Computed values

crystal & case & functional & Wiberg bond order from As to the ligand's phosphoryl O & Wiberg bond order from As to hydroxide \\
\hline
[As(H$_2$PO$_4$)(OH)$_2$](aq) & trigonal pyramidal, singlet, ligand bound by 1 phosphoryl O, protonated at phosphoryl O ×2; ligand, in any protonation state: phosphate & ωB97M-V/SMD//B3LYP-D4 with no outer waters & 0.65 & 0.82 \\